alpha-quartz silicon dioxide in P3_221, nearest-neighbor Ga_Si–H_i pair, defect charge of 0
functional: DFT-r2SCAN
Bader charge of Si (mean over 2 atoms 3.9 Å from the defect's centre): 3.26 e

orthorhombic disilicon dinitride oxide (Si2N2O) in Cmc2_1, nearest-neighbor F_O–F_O pair, defect charge of 0
functional: DFT-r2SCAN
Bader charge of Si (one atom 2.9 Å from the defect's centre): 3.10 e
Bader charge of N (mean over 2 atoms 3.0 Å from the defect's centre): -2.30 e
Bader charge of N (mean over 2 atoms 3.1 Å from the defect's centre): -2.30 e
Bader charge of N (one atom 4.4 Å from the defect's centre): -2.30 e
Bader charge of N (one atom 4.6 Å from the defect's centre): -2.30 e
Bader charge of O (one atom 4.7 Å from the defect's centre): -1.63 e

4H-silicon carbide in P6_3mc, nearest-neighbor C_Si–F_C pair, 4H polytype, charge +3, on the Si site with 4 C at 1.88 to 1.89 Å and the C site with 4 Si at 1.88 to 1.90 Å, atom: Si with 3 C at 1.82 to 1.83 Å and 1 F at 1.95 Å, 2.0 Å from the defect
functional: DFT-r2SCAN
Bader charge of Si (ground state): 2.77 e
change in the Bader charge of Si (from the perfect crystal): 0.03 e

bare Si(100), with buckled dimers (p(2×2)), surface Si atom (bonded to 3 Si, and to Si of the adsorbate; 0.3 Å below the adsorbate-free surface's top heavy atom) beside reacted SiH3Cl (split into SiH3 (on Si) and Cl (on Si)), coverage 0.85 per nm²
functional: r2SCAN on r2SCAN+rVV10 geometries
remark: other products may be lower
Bader charge of Si (ground state): 0.07 e
Bader charge of Si (with the core hole, counting its charge): -1.49 e

bare CoSi2(111), ending in a Si-Co-Si trilayer, surface Si atom (bonded to 3 Co and 3 Si, and to F of the adsorbate; 0.6 Å above the adsorbate-free surface's top heavy atom) beside reacted MoF6 (split into F4Mo (on Co and Si) and 2 × F (on Si)), coverage 0.91 per nm²
functional: r2SCAN on r2SCAN+rVV10 geometries
remark: other products may be lower
Bader charge of Si (ground state): 1.09 e
Bader charge of Si (with the core hole, counting its charge): 0.06 e

bare NiSi(010), in the setting Pnma, whose b is the shortest axis, surface Si atom (bonded to 4 Ni and Si, and to Sn of the adsorbate; 0.1 Å above the adsorbate-free surface's top heavy atom) beside reacted SnCl4 (split into Cl2Sn (on Ni and Si) and 2 × Cl (on Si)), coverage 0.89 per nm²
functional: r2SCAN on r2SCAN+rVV10 geometries
remark: the thin slab distorts; the surface is metastable, as it has a lower form; other products may be lower
Bader charge of Si (ground state): 0.13 e
Bader charge of Si (with the core hole, counting its charge): -0.60 e

amorphous Si3N4 (NH2: 4.3 nm⁻², NH: 4.3 nm⁻²), Si atom (bonded to H and 3 Cl, and to N of the surface) of intact adsorbed SiHCl3, adsorbate coverage of 0.86 per nm²
functional: r2SCAN on r2SCAN+rVV10 geometries
remark: one small patch, and a learned potential made the glass; the surface is metastable, as it has a lower form
Bader charge of Si (ground state): 2.82 e
Bader charge of Si (with the core hole, counting its charge): 2.09 e
adsorbate's gain of Bader electrons with the core hole (which overstates the charge transfer): 0.33

hydroxylated monoclinic HfO2(-111), with 2.3 terminal OH and 2.3 bridging OH per nm², Si atom (in C3H9Si; bonded to 3 C, and to O of the surface) of the adsorbed product of the step O-H* + SiMe3(NMe2) → O-SiMe3* + HNMe2, coverage 0.76 per nm²
functional: r2SCAN on r2SCAN+rVV10 geometries
remark: the product may have lower forms
Bader charge of Si (ground state): 2.90 e
Bader charge of Si (with the core hole, counting its charge): 2.24 e
adsorbate's gain of Bader electrons with the core hole (which overstates the charge transfer): 0.23

hexagonal ruthenium metal (Ru) in P6_3/mmc, Si_Ru center
functional: DFT-r2SCAN
Bader charge of Si: 0.37 e
magnetic moment of Si: 0.0 μB
relaxation volume: -1.0 Å³
shortest Si-Ru distance: 2.64 Å

Si0.5Ge0.5(100)(2×1) surface with one hydrogen atom bonded to each end of every dimer, surface Si atom (bonded to 3 Ge, and to Si of the adsorbate; 0.1 Å above the adsorbate-free surface's top heavy atom) beside the adsorbed product of the step Si-H* + SiMe3(NMe2) → Si-SiMe3* + HNMe2, adsorbate coverage of 0.82 per nm²
functional: r2SCAN on r2SCAN+rVV10 geometries
remark: one random arrangement of the alloy; the product may have lower forms
Bader charge of Si (ground state): 0.04 e
Bader charge of Si (with the core hole, counting its charge): -0.83 e